At the r²SCAN level, ZrWSi₂ [Pmmm] (at 6 GPa) shows a cell parameter a of 3.493 angstrom, a lattice parameter b of 3.880 angstrom, a lattice parameter c of 4.567 angstrom, a theoretical density of 8.886 g cm⁻³, a mean NN distance of 2.611 angstrom and a d_min(Si–first shell) of 2.611 angstrom.
At the PBEsol level, Ni₄GeSi₃ [Pm] (+2% axial strain in the [010] direction) shows a cell parameter a of 5.099 angstrom, a lattice parameter b of 3.462 angstrom, a lattice parameter c of 5.517 angstrom, a theoretical density of 6.678 g cm⁻³, a mean NN distance of 2.279 angstrom and a d_min(Ge–first shell) of 2.324 angstrom.
According to PBEsol, a sheet of Sb2Se2Te has a cell parameter a of 4.080 angstrom, a mean NN distance of 2.893 angstrom and a thickness d from the bottommost to the topmost atom of 6.924 angstrom.
At the PBE+D3(BJ) level, In₄P₃Cl₃ [P1̄] (-2% isotropic strain within the (001) plane) shows a cell parameter a of 4.064 angstrom, a lattice parameter b of 6.666 angstrom, a lattice parameter c of 8.819 angstrom, a theoretical density of 4.602 g cm⁻³, a mean NN distance of 2.539 angstrom and a d_min(Cl–first shell) of 2.593 angstrom.
At the PBEsol level, CdZnSe₂ [R3m] (+2% isotropic strain within the (0001) plane) shows a cell parameter a of 4.214 angstrom, a lattice parameter c of 20.14 angstrom, a theoretical density of 5.398 g cm⁻³, a mean NN distance of 2.504 angstrom, a d_min(Zn–first shell) of 2.437 angstrom and a d_max from Zn to its first coordination shell of 2.529 angstrom.
According to PBE, SrMgF4 [P4/mmm] has a cell parameter a of 3.811 angstrom, a lattice parameter c of 5.591 angstrom, a theoretical density of 3.843 g cm⁻³ and a mean NN distance of 2.304 angstrom. When SrMgF4 (Cmcm) is measured, the density is 3.9 g/cm³ (X-ray density, X-ray powder diffraction).
At the PBEsol level, silica [C2/c] shows a cell parameter a of 8.933 angstrom, a lattice parameter b of 4.962 angstrom, a lattice parameter c of 8.864 angstrom, a theoretical density of 2.192 g cm⁻³, a mean NN distance of 1.615 angstrom and a conventional unit-cell parameter β of 112.1 deg. Measurements on SiO2 (phase not stated) find a density of 2.66 g/cm³ (specific gravity).
According to PBE, Nb₂FeGe₄ [Cmcm] has a cell parameter a of 3.689 angstrom, a lattice parameter b of 33.09 angstrom and a lattice parameter c of 3.710 angstrom.